First-principles data

| crystal | space group | system | theory | remark | result |
|---|---|---|---|---|---|
| PtTe₂ | P3̄m1, trigonal | Bi substitutional on Te, site fraction 1/18 | r²SCAN+D3(BJ) | doubtful: the average over energy may be far from the value at the Fermi level itself, and can even change the other way | electronic density of states near the Fermi level (within about 0.4 eV) 0.321 states/eV per atom |
| GaAlNAs | P3m1, trigonal | neutral Ga vacancy (4-fold site), 32-atom supercell | RPBE | - | electronic density of states near the Fermi level (within about 0.4 eV) 0.135 states/eV per atom |
| orthorhombic Co₂C | - | N substitutional on C, 12.5% N-doped, under +3.6% (001) epitaxial strain | DFT (PBEsol) | doubtful | electronic density of states near the Fermi level (within about 0.4 eV) 1.031 states/eV per atom |
| PtAgCuIn | Pmmm | - | TPSS | - | electronic density of states near the Fermi level (within about 0.4 eV) 0.357 states/eV per atom |
| Cd₂SSe | R3̄m, rhombohedral | - | DFT (PBE) | - | electronic density of states near the Fermi level (within about 0.4 eV) 0.119 states/eV per atom |
| Bi₃Se₄ | R3̄m, rhombohedral | - | PBE+D3(BJ) | - | electronic density of states near the Fermi level (within about 0.4 eV) 0.339 states/eV per atom |
| CdSnAs₂ | R3̄m, rhombohedral | Al substitutional on Cd, site fraction 1/7 | DFT (PBEsol) | - | electronic density of states near the Fermi level (within about 0.4 eV) 0.487 states/eV per atom |
| LiCu2P2 | I4/mmm | - | AM05 | - | electronic density of states near the Fermi level (within about 0.4 eV) 0.202 states/eV per atom |
| Ti₄IrNi₃Si₄ | Pm, monoclinic | neutral Ir on the Ni site (site 3 of 3), 24-atom supercell | DFT (PBEsol) | - | electronic density of states near the Fermi level (within about 0.4 eV) 0.622 states/eV per atom |
| InLiO | P4/mmm, tetragonal | Co substitutional on Li, 12.5% Co doping | DFT-LDA | - | electronic density of states near the Fermi level (within about 0.4 eV) 0.305 states/eV per atom; degree of spin polarisation around EF -45.91 %; total magnetization of the cell 1.369 Bohr magnetons; largest local spin magnetic moment μ_spin 1.174 Bohr magnetons |
| hcp Cd | P6₃/mmc, hexagonal | - | r2SCAN meta-GGA | - | electronic density of states near the Fermi level (within about 0.4 eV) 0.214 states/eV per atom |
| Ti₂NbCN₂ | Amm2, orthorhombic | neutral Nb vacancy (next to 2 C and 4 N), 24-atom supercell | SCAN | - | electronic density of states near the Fermi level (within about 0.4 eV) 0.341 states/eV per atom |
| MoNiP | P6̄2m, hexagonal | - | PW91 | - | electronic density of states near the Fermi level (within about 0.4 eV) 0.660 states/eV per atom |
| CuPt-type Ga₂AsSb | - | P substitutional on As, site fraction 1/7 | DFT (PBEsol) | doubtful | electronic density of states near the Fermi level (within about 0.4 eV) 0.043 states/eV per atom |
| VW₂NbS₈ | P3m1, trigonal | - | PBE+D3(BJ) | - | electronic density of states near the Fermi level (within about 0.4 eV) 0.305 states/eV per atom; degree of spin polarisation around EF -13.06 %; largest local spin magnetic moment μ_spin 0.778 Bohr magnetons |
| HfNbCN | P3m1, trigonal | - | DFT (PBE) | - | electronic density of states near the Fermi level (within about 0.4 eV) 0.195 states/eV per atom |